Calculated properties

1. gas-phase dissociation Hf(SMe)4 → Hf(SMe)3 + SMe: PBE0-D3(BJ)//ωB97X-D3(BJ) (remark: not checked against measurements) bond dissociation energy D_0 3.95 eV
2. gas-phase dissociation AsCl2(OEt) → AsCl(OEt) + Cl: r²SCAN-D4//ωB97X-D3(BJ) (remark: not checked against measurements) bond dissociation energy D_0 3.42 eV
3. Ge(CF3)(g) dissociating to Ge(g) and CF3(g): ωB97M-V//ωB97X-D3(BJ) (remark: not checked against measurements; an atom's spin-orbit lowering may be too small) bond dissociation energy D_0 2.63 eV
4. the gas-phase dissociation Si2Me6 → SiMe3 + SiMe3: ωB97M-V//ωB97X-D3(BJ) (remark: not checked against measurements) bond dissociation energy D_0 3.49 eV
5. gas-phase dissociation Al(CH2SiMe3)Cl2 → AlCl2 + CH2SiMe3: PBE0-D3(BJ)//ωB97X-D3(BJ) (remark: not checked against measurements) bond dissociation energy D_0 3.54 eV
6. gas-phase dissociation WO2(OiPr)2 → WO(OiPr)2 + O: r²SCAN-D4//ωB97X-D3(BJ) (remark: not checked against measurements) bond dissociation energy D_0 7.32 eV
7. gas-phase dissociation GeMe3(OAc) → GeMe2(OAc) + CH3: ωB97M-V//ωB97X-D3(BJ) (remark: not checked against measurements) bond dissociation energy D_0 3.49 eV
8. the gas-phase dissociation GeH2(py) → GeH2 + pyridine, py: pyridine: ωB97M-V//ωB97X-D3(BJ) (remark: not checked against measurements) bond dissociation energy D_0 1.02 eV
9. reaction BF3(g) → BF2(g) + F(g): B2GP-PLYP-D3(BJ)//ωB97X-D3(BJ) (remark: not checked against measurements) bond dissociation energy D_0 7.24 eV
10. reaction WSF3(g) → WF3(g) + S(g): CCSD(T)//ωB97X-D3(BJ) (remark: not checked against measurements; some of this molecule's thresholds have a large triples correction; a ground state's spin is unsure) bond dissociation energy D_0 4.91 eV
11. gas-phase dissociation SeMe(CF3) → Se(CF3) + CH3: CCSD(T)//ωB97X-D3(BJ) (remark: not checked against measurements) bond dissociation energy D_0 2.81 eV
12. reaction AlH3(g) → AlH2(g) + H(g): B2GP-PLYP-D3(BJ)//ωB97X-D3(BJ) (remark: not checked against measurements) bond dissociation energy D_0 3.51 eV